{"compound": "La6BiS4(010) surface", "space_group": "Cmcm, orthorhombic", "method": "r2SCAN+rVV10", "E_vac − EF [eV]": 3.05}
{"compound": "CuZn2AlS4", "space_group": "I-42m, tetragonal", "method": "DFT (r2SCAN)", "ε∞ (r2SCAN)": 5.72}